Computed values

compound, system, theory, remark, result
amorphous HfO2 with 6.7 OH per nm², "surface O atom (bonded to 2 H and Hf; donating an H bond to Cl, donating an H bond to O; 1.2 Å below the adsorbate-free surface's top heavy atom) beside intact adsorbed AlCl3, coverage 0.84 per nm²", PBEsol ΔSCF on r2SCAN+rVV10 geometries, "its lab check passed, but had no case like this; one small patch, and a learned potential made the glass; a bond of the surface opens", "E_B(O 1s) (adsorbate-free surface E_vac = 0, calibrated to one experimental line) 537.56 eV; O 1s binding energy shift relative to the substrate peak 3.05 eV"
Ru(0001) slab with an ordered (2×2) overlayer of O adatoms in threefold hcp positions (¼ monolayer), "surface O atom (bonded to 3 Ru, and to Al of the adsorbate; 0.2 Å above the adsorbate-free surface's top heavy atom) beside reacted AlHMe2 (split into CH4Al (on O and Ru) and CH3 (on Ru)), coverage 0.99 per nm²", RPBE ΔSCF on r2SCAN+rVV10 geometries, "its lab check passed, but had no case like this; other products may be lower", "O 1s binding energy (referenced to the Fermi level, calibrated to one measured line) 530.68 eV"
hydroxylated α-Al2O3 (0001) facet with bridge-bonded OH at a surface concentration of 15.3/nm², "surface O atom (bonded to Al, and to Mo of the adsorbate; 0.5 Å above the adsorbate-free surface's top heavy atom) beside the adsorbed product of the step O-MoCl4* + H2O → O-MoCl3(OH)* + HCl (earlier: MoCl5 binds at O-H and loses Cl as HCl), coverage 0.73 per nm²", r2SCAN ΔSCF on r2SCAN+rVV10 geometries, "its lab check passed, but had no case like this; the product may have lower forms", "E_B(O 1s) (adsorbate-free surface E_vac = 0, calibrated to one experimental line) 535.85 eV; O 1s binding energy shift relative to the substrate peak 1.61 eV; initial-state O 1s chemical shift referenced to the substrate signal 2.54 eV; relaxation contribution to the O 1s chemical shift with respect to the substrate peak -0.93 eV"
"dried amorphous SiO2 substrate with exposed, strained silicon sites and 1.4 × 10¹⁴ free OH groups per cm²", "surface O atom (bonded to H and Si; donating an H bond to O; 1.9 Å below the adsorbate-free surface's top heavy atom) beside reacted iPrOH (split into C3H7O (on Si) and H (on O)), coverage 0.69 per nm²", r2SCAN ΔSCF on r2SCAN+rVV10 geometries, "its lab check passed, but had no case like this; one small patch, and a learned potential made the glass; the surface is metastable, as it has a lower form; other products may be lower", "E_B(O 1s) (adsorbate-free surface E_vac = 0, calibrated to one experimental line) 537.83 eV; O 1s binding energy shift relative to the substrate peak -0.34 eV; initial-state O 1s chemical shift referenced to the substrate signal -0.55 eV; relaxation contribution to the O 1s chemical shift with respect to the substrate peak 0.21 eV"
hydroxylated m-ZrO2(-111) slab with 4.5 bridge-bonded OH per nm² of surface, "surface O atom (bonded to 2 Zr, and to Hf of the adsorbate; 0.3 Å below the adsorbate-free surface's top heavy atom) beside the adsorbed product of the step O-H* + O-Hf(C5H5)(NMe2)2* → (O)2Hf(C5H5)(NMe2)* + HNMe2 (earlier: HfCp(NMe2)3 binds at O-H and loses NMe2 as HNMe2), coverage 0.75 per nm²", PBEsol ΔSCF on r2SCAN+rVV10 geometries, "its lab check passed, but had no case like this; the product may have lower forms", "E_B(O 1s) (adsorbate-free surface E_vac = 0, calibrated to one experimental line) 534.87 eV; O 1s binding energy shift relative to the substrate peak 0.04 eV"
Mo(110) with one threefold-site O atom per two top-layer Mo atoms (2×1 periodicity), "O atom (bonded to C, and to 2 Mo of the surface) of intact adsorbed butanal, coverage 0.89 per nm²", RPBE ΔSCF on r2SCAN+rVV10 geometries, "its lab check passed, but had no case like this", "O 1s binding energy (referenced to the Fermi level, calibrated to one measured line) 531.18 eV"
β-Si3N4(0001) with 6.0 NH2 and 6.0 NH per nm², "O atom (in O2; bonded to O) of reacted O3 (split into O2 (on Si) and H2NO (with NH2 from the slab, with no bond to the surface)), coverage 0.67 per nm²", PBEsol ΔSCF on r2SCAN+rVV10 geometries, "its lab check passed, but had no case like this; other products may be lower; less sure, as electrons probably drifted into a level that the hole pulls down", "E_B(O 1s) (adsorbate-free surface E_vac = 0, calibrated to one experimental line) 535.95 eV"
"clean (010) face of orthorhombic NiSi (Pnma, shortest axis b)", "O atom (bonded to C, and to Si of the surface) of intact adsorbed EtCOOH, coverage 0.89 per nm²", PBEsol ΔSCF on r2SCAN+rVV10 geometries, "its lab check passed, but had no case like this; the thin slab distorts; the surface is metastable, as it has a lower form; at best metastable, as a reacted form is lower; a bond of the surface opens", "O 1s binding energy (referenced to the Fermi level, calibrated to one measured line) 531.49 eV"
uncovered (110) face of tungsten, "O atom (bonded to 3 W of the surface) of reacted CO2 (split into CO (on W) and O (on W)), coverage 0.88 per nm²", RPBE ΔSCF on r2SCAN+rVV10 geometries, "its lab check passed, but had no case like this; other products may be lower", "O 1s binding energy (referenced to the Fermi level, calibrated to one measured line) 530.64 eV"
bare amorphous InGaZnO4 substrate, "O atom (in CHO2; bonded to C, and to In of the surface) of reacted HCOOH (split into CHO2 (on In and Zn) and H (on O)), coverage 0.86 per nm²", PBEsol ΔSCF on r2SCAN+rVV10 geometries, "its lab check passed, but had no case like this; one small patch, and a learned potential made the glass; other products may be lower", "E_B(O 1s) (adsorbate-free surface E_vac = 0, calibrated to one experimental line) 538.16 eV; O 1s binding energy shift relative to the substrate peak 2.07 eV"
gaseous butylphosphonic acid (BuPO3H2), "O atom (bonded to H and P; one of 2 alike), isolated molecule", PBEsol ΔSCF on r2SCAN+rVV10 geometries, -, "O 1s BE (vs. E_vac, one-point calibration to experiment) 539.43 eV; O 1s CLS relative to O coordinated to 2 H in an isolated H2O molecule -0.47 eV"